Computed values

According to r²SCAN, an In atom (with a share of the trapped electrons; neighbours O at 2.14, 2.19, 2.25, 2.32 and 2.40 Å; nearest metal Zn at 2.73 Å; 2.82 Å from the defect) at interstitial H (charge -1; as a hydroxyl; nearest metals Zn at 2.4 Å, Zn at 2.6 Å, In at 2.8 Å, In at 2.8 Å and In at 2.9 Å) in InGaZnO4 in the amorphous phase (remark: a learned potential made the glass; it may ionize in a larger cell; metals trap two of the electrons, and in HSE06 such forms are almost never as stable as charge +1) has a change in s-orbital occupation in the atomic sphere relative to the same atom in the defect-free structure of 0.10.
At the r²SCAN level, an In atom (with a share of the trapped electrons; neighbours O at 2.17, 2.21, 2.25 and 2.26 Å; nearest metal Ga at 2.75 Å; 1.69 Å from the defect) at an O vacancy (charge 0; the missing O was bonded to 1 In, 1 Ga and 1 Zn; nearest metals Ga at 1.5 Å, In at 1.7 Å, Zn at 2.0 Å, Ga at 3.1 Å and Zn at 3.5 Å) in amorphous mixed oxide of indium, gallium and zinc in the atomic proportions 2:1:1 (remark: a learned potential made the glass) shows a change in s-orbital occupation in the atomic sphere relative to the same atom in the defect-free structure of 0.11.